Within r2SCAN+rVV10 shifted to the HSE06 gap, the strontium silver telluride SrAg2Te2 (space group C2/c, No. 15) is found to have a RI at 589 nm (vibration direction 36° from a) of 2.84, an index of refraction along b at a wavelength of 589 nm of 3.23 and a n(589 nm) at 37° from c of 3.42.